Calculated properties

C2H5O6P (space group P2_1/c) / r²SCAN+rVV10 / hole effective mass along b 5.1 m_0
FrNiFeF6 (space group Imma) / r²SCAN+U / hole mass along the a-axis 1.1 m_0 / hole effective mass along b 17 m_0 / mh* (∥ c) 37 m_0
ZnGa2Te3S (space group P1) / r²SCAN+rVV10 / [110] hole mass 0.24 m_0 / effective mass of holes in a direction inclined at 15° to [011] 0.63 m_0 / effective mass of holes in a direction inclined at 21° to [1−10] 3.2 m_0
PbZnMnF6 (space group P-31c) / r²SCAN+U / m* of holes parallel to the (001) plane 4.0 m_0 / mh* (∥ c) 4.2 m_0
TlAgUS3 (space group Cmcm) / r²SCAN+rVV10 / hole mass along the a-axis 1.8 m_0 / mh* (∥ c) 2.8 m_0 / hole effective mass along b 14 m_0
Ba5Sm8Mn4O21 (space group I4/m) / r²SCAN+U / m* of holes parallel to the (001) plane 26 m_0 / mh* (∥ c) 14 m_0
Ba2CaH6 (space group P-3m1) / r²SCAN / m* of holes parallel to the (001) plane 0.73 m_0 / mh* (∥ c) 0.28 m_0
AgCuZrS3 (space group Pnma) / r²SCAN / hole effective mass along b 0.35 m_0 / hole mass along the a-axis 0.86 m_0
AgIn2PSe2 (space group I-4m2) / r²SCAN+rVV10 / m* of holes parallel to the (001) plane 0.58 m_0 / mh* (∥ c) 0.86 m_0
LiVH4P4O14 (space group P-1) / r²SCAN+U+rVV10 / hole mass 2° off the a-axis 21 m_0
TlMnICl2 (space group P2_1/m) / r²SCAN+U+rVV10 / mh* (∥ c) 0.66 m_0 / hole effective mass along b 3.0 m_0 / effective mass of holes normal to the (100) plane 15 m_0
FePaTcO6 (space group P-31c) / r²SCAN+U / m* of holes parallel to the (001) plane 6.8 m_0 / mh* (∥ c) 2.9 m_0
LaCuMgS3 (space group P2_1/m) / r²SCAN / hole effective mass along b 0.61 m_0 / hole mass 2° off the a-axis 5.8 m_0
CsNp(SO4)2 (space group P2_1/c) / r²SCAN / hole effective mass mh* at 26° from the (100) normal 21 m_0
CuInS2 (copper indium sulfide) (space group Pnma) / r²SCAN / mh* (∥ c) 0.80 m_0 / hole mass along the a-axis 1.3 m_0 / hole effective mass along b 1.9 m_0 [experimental value: CuInS2 (roquesite, I-42d): hole mass 1.3 m_e (Hall effect)]
(NH4)2SnF6 (space group P-3m1) / r²SCAN+rVV10 / m* of holes parallel to the (001) plane 13 m_0 / mh* (∥ c) 12 m_0